Simulation summary

Compound & Symmetry & System & Theory & Bulk modulus [GPa] \\
\hline
V2GaC & R-3m & - & PET-OMat-S (machine-learned potential) & 146 \\
Ga$_2$BP$_3$ & I-4m2 & - & PET-OMAD-S (machine-learned potential) & 102 \\
Ca$_2$Pd$_2$Zn & Immm & - & PET-OMAD-S (machine-learned potential) & 68 \\
CrAl$_2$Ga$_2$ & Fmmm & - & HISS & 108 \\
HfTiBS & R3m & - & GGA-PBEsol & 158 \\
CdVO$_3$ & Cmcm & - & GGA-PBEsol & 104 \\
Ti$_2$TaMoNb$_2$C$_6$ & C2 & - & PET-OMat-S (machine-learned potential) & 289 \\
Sc$_4$CS$_2$ & Cmmm & - & SevenNet-l3i5 (machine-learned potential) & 71 \\
BaIr2Co & R3m & - & MACE-MPA-0 (machine-learned potential) & 91 \\
Hf2N2S & P63/mmc & - & GGA-PBEsol & 184 \\
rock-salt SnAs & Fm-3m & under 2 GPa pressure & GGA-PBEsol & 83 \\
Ca$_4$TeSe$_3$ & R-3m & - & GGA-PBEsol & 49 \\